[PET-OMat-S (machine-learned potential)] diamond cubic Si: empirical Vickers hardness estimate = 9.032 GPa, speed of sound (longitudinal, polycrystalline) = 8.528 km/s, isotropic aggregate VS = 5.118 km/s, elastic Debye temperature θD = 616.7 K [expt.: Knoop hardness 1150 kgf/mm² (diamond, 300 K), longitudinal speed of sound 9.04 km/s, transverse speed of sound 5.33 km/s, Debye temperature 630 K (approximate value)]
[PET-OMAD-S (machine-learned potential)] Ga4As3P in P-43m: empirical Vickers hardness estimate = 5.838 GPa, speed of sound (longitudinal, polycrystalline) = 4.849 km/s, isotropic aggregate VS = 2.770 km/s, elastic Debye temperature θD = 326.9 K
[DFT (PBEsol)] Ga2In2PAs3 in F-43m: empirical Vickers hardness estimate = 5.078 GPa, speed of sound (longitudinal, polycrystalline) = 4.545 km/s, isotropic aggregate VS = 2.534 km/s, elastic Debye temperature θD = 288.2 K
[MACE-MPA-0 (machine-learned potential)] Ge7C in P-43m: empirical Vickers hardness estimate = 4.381 GPa, speed of sound (longitudinal, polycrystalline) = 4.646 km/s, isotropic aggregate VS = 2.313 km/s, elastic Debye temperature θD = 285.0 K